Calculated properties

Crystal	System	Theory	Remark	Intensity-weighted centroid of the harmonic frequencies [cm-1]	Harmonic wavenumber with deuterium substituted for hydrogen [cm-1]
OH-terminated α-cristobalite SiO2(101) with 4.9 single Si-OH groups per nm²	band of the bend of OH bonded to Si (mixed with the Si-O stretch of OH bonded to Si; motion of the slab's own bonds; the lower in wavenumber of 2 such; 2 modes per cell) at the reacting site after the step Hf-O-H* + HfCl4 → Hf-O-HfCl3* + HCl (earlier: HfCl4 binds at O-H and loses Cl as HCl, then H2O replaces the grafted group's Cl with OH, releasing HCl (three times)), computational cell 1.6 nm² in area	r2SCAN+rVV10	such values missed their lab check in r2SCAN+rVV10; the product may have lower forms	865	650